When Ag2CdGeO4 [I-4] is calculated with HSE06+SOC, the largest principal hole effective mass is 3.7 m_e, the hole density-of-states effective mass is 1.3 m_e and the valence band effective density of states N_v at 300 K is 3.9e+19 cm⁻³.

When Ba2FeO4 [Pnma, no. 62] is calculated with r²SCAN+U, the conduction-band effective mass is 11.00 m_e.